{"formula": "amorphous phase of InGaZnO4 (3 K/ps quench)", "case": "Zn atom (bonded to 5 O; to 4 O without the defect; 3.83 Å from the defect) at interstitial H (charge -1; as H on metal; nearest metals Zn at 1.8 Å, In at 1.9 Å, Zn at 2.5 Å, In at 3.4 Å and Zn at 3.5 Å)", "xc": "DFT (r2SCAN)", "remark": "such values missed their lab check; a learned potential made the glass; usually not the lowest form at this charge; includes a lasting rearrangement of the glass", "⁶⁷Zn quadrupole coupling C_Q (eQV_zz/h) [MHz]": 25.9, "EFG tensor asymmetry": 0.60}